GGA-PBEsol run on Pd2GeSi (space group Pmc21) finished: lattice parameter a = 3.513 Å, lattice constant b = 6.158 Å, lattice constant c = 5.623 Å, ρ_calc = 8.560 g/cc, avg. NN distance rNN = 2.453 Å, shortest Pd–X distance (X in the first shell) = 2.420 Å
GGA-PBE run on PdNiGeSi (space group Pm), +4.5% biaxial strain in the (001) plane finished: lattice parameter a = 5.916 Å, lattice constant b = 3.502 Å, lattice constant c = 5.789 Å, ρ_calc = 7.361 g/cc, avg. NN distance rNN = 2.399 Å, shortest Ge–X distance (X in the first shell) = 2.448 Å
GGA-PBEsol run on PtNiGe (space group P6₃/mmc) finished: lattice parameter a = 4.195 Å, lattice constant c = 5.334 Å, ρ_calc = 13.34 g/cc, avg. NN distance rNN = 2.504 Å
PBE+D3(BJ) run on AlB₂N₃ (space group Amm2) finished: lattice parameter a = 6.701 Å, lattice constant b = 2.698 Å, lattice constant c = 14.44 Å, ρ_calc = 2.305 g/cc, avg. NN distance rNN = 1.546 Å, shortest N–X distance (X in the first shell) = 1.360 Å
rev-vdW-DF2 run on ordered GeS₀.₂₅Se₀.₅Te₀.₂₅ (space group Pm), +3% uniaxial strain along [001] finished: lattice parameter a = 4.392 Å, lattice constant b = 3.935 Å, lattice constant c = 11.40 Å, ρ_calc = 5.126 g/cc, avg. NN distance rNN = 2.561 Å, shortest S–X distance (X in the first shell) = 2.411 Å
GGA-PBE run on beta-NaS (space group P6₃/mmc), started as P63/mmc finished: lattice parameter a = 4.507 Å, lattice constant c = 10.28 Å, ρ_calc = 2.022 g/cc, avg. NN distance rNN = 2.538 Å, minimum distance from Na to any other atom = 2.819 Å; vs measured: a = 4.494, c = 10.228 Å (β, Li2O2 type, X-ray diffraction), density 2.05 g/cm³ (β, Li2O2 type)
GGA-PBEsol run on GaAl₂As₃ (space group I4̄m2), -1% uniaxial strain along [001] finished: lattice parameter a = 4.029 Å, lattice constant c = 16.84 Å, ρ_calc = 4.234 g/cc, avg. NN distance rNN = 2.454 Å, shortest Al–X distance (X in the first shell) = 2.454 Å, longest Al–X distance (X = first-shell neighbor) = 2.456 Å
GGA-PBEsol run on TaVSe₅ (space group I4mm), at 4 GPa finished: lattice parameter a = 6.579 Å, lattice constant c = 10.61 Å, ρ_calc = 4.532 g/cc, avg. NN distance rNN = 2.275 Å, shortest Ta–X distance (X in the first shell) = 2.303 Å, longest Ta–X distance (X = first-shell neighbor) = 2.415 Å
r²SCAN run on Ba4PbTi5O15 (space group P4/mmm) finished: lattice parameter a = 3.987 Å, lattice constant c = 19.92 Å, ρ_calc = 6.480 g/cc, avg. NN distance rNN = 2.153 Å
GGA-PBEsol run on MnVNP (space group Cc), +0.8% biaxial strain in the (001) plane finished: lattice parameter a = 6.553 Å, lattice constant b = 10.20 Å, lattice constant c = 5.206 Å, ρ_calc = 5.761 g/cc, avg. NN distance rNN = 1.992 Å, shortest V–X distance (X in the first shell) = 1.969 Å
GGA-PBE run on Hf₃CrMn₂ (space group Fd3̄m) finished: lattice parameter a = 11.66 Å
GGA-PBE run on ordered In₀.₃₇₅Ga₀.₂₅Al₀.₃₇₅N (space group P3m1), +2.4% uniaxial strain along [11-20] finished: lattice parameter a = 3.313 Å, lattice constant c = 21.61 Å, ρ_calc = 5.390 g/cc, avg. NN distance rNN = 1.977 Å, shortest Al–X distance (X in the first shell) = 1.882 Å, longest Al–X distance (X = first-shell neighbor) = 2.011 Å
rev-vdW-DF2 run on PtSnWSe₆ (space group P3m1), at 2 GPa finished: lattice parameter a = 3.654 Å, lattice constant c = 16.94 Å, ρ_calc = 8.232 g/cc, avg. NN distance rNN = 2.596 Å, shortest Sn–X distance (X in the first shell) = 2.685 Å, longest Sn–X distance (X = first-shell neighbor) = 2.689 Å
r²SCAN run on CuIn₂GeO₆ (space group P6̄m2) finished: lattice parameter a = 3.437 Å, lattice constant c = 11.46 Å, ρ_calc = 6.544 g/cc, avg. NN distance rNN = 1.948 Å, shortest O–X distance (X in the first shell) = 1.803 Å, longest O–X distance (X = first-shell neighbor) = 2.104 Å
PBE+U run on NiBi2O4 (space group P42/mbc) finished: lattice parameter a = 8.513 Å, lattice constant c = 6.377 Å
r²SCAN run on ReMoO₆ (space group P4/mmm), at 2.5 GPa finished: lattice parameter a = 3.764 Å, lattice constant c = 7.538 Å, ρ_calc = 5.879 g/cc, avg. NN distance rNN = 1.872 Å, average Re-site bond length (6 nearest neighbors) = 1.873 Å
GGA-PBEsol run on vacancy-ordered double perovskite K₂SnBr₆ (space group Fm3̄m) finished: lattice parameter a = 10.52 Å, ρ_calc = 3.860 g/cc, avg. NN distance rNN = 2.857 Å, shortest Sn–X distance (X in the first shell) = 2.611 Å, longest Sn–X distance (X = first-shell neighbor) = 2.611 Å; vs measured: a = 10.5 Å (J1_1 (K2PtCl6 type), diffraction); K2SnBr6 (phase not stated): density 3.783 g/cm³
rev-vdW-DF2 run on Ni₁₁Ge₂Se₄ (space group P4mm), +2.4% biaxial strain in the (001) plane finished: lattice parameter a = 3.688 Å, lattice constant c = 17.70 Å, ρ_calc = 7.633 g/cc, avg. NN distance rNN = 2.390 Å, shortest Ni–X distance (X in the first shell) = 2.287 Å, longest Ni–X distance (X = first-shell neighbor) = 2.619 Å
GGA-PBEsol run on ordered Cd₀.₇₅Zn₀.₂₅Te₀.₅Se₀.₅ (space group Pm) finished: lattice parameter a = 7.120 Å, lattice constant b = 4.353 Å, lattice constant c = 7.572 Å, ρ_calc = 5.772 g/cc, avg. NN distance rNN = 2.586 Å, interaxial angle β in the conventional cell = 90.07 °
GGA-PBE run on beta-Ag₈SnSe₆, +3% biaxial strain in the (001) plane finished: lattice parameter a = 8.346 Å, lattice constant b = 8.165 Å, lattice constant c = 10.78 Å, ρ_calc = 6.581 g/cc, avg. NN distance rNN = 2.618 Å, shortest Se–X distance (X in the first shell) = 2.561 Å; vs measured: Ag8SnSe6 (β', Pmn21): a = 11.07 Å (298 K, on the paper's own axes); unstrained Ag8SnSe6 (Pmn21): density 7.01 g/cm³ (298 K, directly measured density)
r²SCAN run on HfTa₄W₂C₇ (space group R3m), +1.5% biaxial strain in the (0001) plane finished: lattice parameter a = 3.201 Å, lattice constant c = 53.34 Å, ρ_calc = 14.25 g/cc, avg. NN distance rNN = 2.227 Å, shortest Hf–X distance (X in the first shell) = 2.284 Å, longest Hf–X distance (X = first-shell neighbor) = 2.294 Å
GGA-PBE run on CuIn2Se3Br (space group P1) finished: lattice parameter a = 5.865 Å, lattice constant b = 5.969 Å, lattice constant c = 7.145 Å, ρ_calc = 4.915 g/cc, avg. NN distance rNN = 2.499 Å, shortest Br–X distance (X in the first shell) = 2.745 Å
GGA-PBEsol run on Cd₂SO (space group P4/mmm) finished: lattice parameter a = 3.623 Å, lattice constant c = 5.002 Å, ρ_calc = 6.903 g/cc, avg. NN distance rNN = 2.501 Å
GGA-PBE run on ZrTi3O8 (space group P2/m) finished: lattice parameter a = 4.696 Å, lattice constant b = 3.052 Å, lattice constant c = 9.410 Å, ρ_calc = 4.467 g/cc, avg. NN distance rNN = 1.989 Å, interaxial angle β in the conventional cell = 90.19 °